Simulation summary

| formula | symmetry | system | theory | result |
|---|---|---|---|---|
| NbO | Pm3̄m, No. 221 | S-for-O substitution, 1 in 12 | r2SCAN+D3(BJ)-ATM | DOS within ~0.4 eV of E_F 0.380 states/eV per atom |
| Co₂Ni₃Cu₂(100) surface | I4mm, No. 107 | 3.7 Å film | PBEsol+DMFT | calculated energy gap 0.00 eV |
| La₄AgZn₃ | P4/mmm, No. 123 | Pd-for-Ag substitution, 1 in 4 | r2SCAN+D3(BJ)-ATM+SOC | DOS within ~0.4 eV of E_F 0.896 states/eV per atom |
| Ba2SiO4 | P21/m | (010) surface, 11.4 Å film | hybrid DFT (HSE06) | EA 1.38 eV |
| LaFeIrSi2 | I-4m2 | (100) surface, 6.1 Å film | DFT (r2SCAN) | DOS within ~0.2 eV of E_F 0.518 states/eV per atom; spin polarization near the Fermi level 9.38 %; maximum spin magnetic moment on a single atom 2.627 μ_B |
| FePdNi₄(100) surface | C2/m, No. 12 | 15.1 Å film | optPBE-vdW | net magnetic moment μ 0.94 Bohr magnetons per atom |
| α′-Ag₃In | Pm3̄m, No. 221 | As-for-In substitution, 1 in 8 | r2SCAN+rVV10+SOC | DOS within ~0.4 eV of E_F 0.324 states/eV per atom |
| LuCuZnAs₂(112̄0) surface | P3m1, No. 156 | 4.0 Å film | DFT (r2SCAN) | ionization potential 4.69 eV |